First-principles data

Crystal & Symmetry & Functional & Remark & Hole eff. mass (directional harmonic avg.) [m_e] \\
\hline
Sn$_{2}$GeSeTe$_{2}$ & P3m1, trigonal & LDA & doubtful: the gap is so narrow that the bands may be inverted & 0.136 \\